Within PBE+U, Mn3Li2TeO8 [P63mc, No. 186] is found to have a net magnetic moment μ of 0.9 μB per atom.

Within PBE+U, Ag2Cr3Se6O18 [P-1, No. 2] is found to have a net magnetic moment μ of 0.3 μB per atom.

Within DFT (PBE), MnFePt2 [Pmmm] (+1.6% uniaxial strain along [010], other dimensions held) is found to have a net magnetic moment μ of 0.0 μB per atom.

Within DFT (PBE), SnCdCu2O4 [P4mm, No. 99] is found to have a net magnetic moment μ of 0.0 μB per atom.

Within r2SCAN+rVV10, FeGaIn2Te6 [P-6m2, No. 187] is found to have a net magnetic moment μ of 0.3 μB per atom.

Experiment gives Fe3Co (phase not stated) a saturation moment per atom of 2.5 μB (approximate peak value of Fe-Co alloys near this composition). Within DFT (PBE), Fe3Co [P4/mmm, No. 123] is found to have a net magnetic moment μ of 2.3 μB per atom.

NiEu2Si12 [P4/nbm, No. 125] was studied in PBE+U, where its net magnetic moment μ equals 0.9 μB per atom.

hercynite (Al2FeO4) (uniaxial strain ∥ [110]: +2%, transverse dimensions constant) was studied in DFT (PBE), where its net magnetic moment μ equals 0.0 μB per atom.

Within PBE+U, V2SeO4F2 [Imma, No. 74] is found to have a net magnetic moment μ of 0.4 μB per atom.

Cr2Y2O3S3 [P-4m2, No. 115] (in the Y2Ti2O3S3 lattice) was studied in DFT (PBE) (remark: doubtful), where its net magnetic moment μ equals 0.6 μB per atom.

Within DFT-LDA, Sn2NiCo2S2 [C2/m, No. 12] is found to have a net magnetic moment μ of 0.0 μB per atom.

Within r2SCAN+rVV10, SnTi [P-3m1, No. 164] is found to have a net magnetic moment μ of 0.6 μB per atom.

TiCoPr2O6 [Fm-3m, No. 225] was studied in DFT (r2SCAN), where its net magnetic moment μ equals 0.5 μB per atom.

InCo6BiN2 [P4/mmm, No. 123] was studied in DFT (PBEsol), where its net magnetic moment μ equals 0.6 μB per atom.

Within PBE+U, Nb2Cr2Zn2O9 [P1, No. 1] is found to have a net magnetic moment μ of 0.5 μB per atom.

Experimentally, unstrained FeCo (CsCl type (B2), Pm-3m) has a saturation moment per atom of 2.35 μB (atomically ordered). B2 FeCo (+3% axial strain in the [111] direction) was studied in DFT (PBE), where its net magnetic moment μ equals 2.3 μB per atom.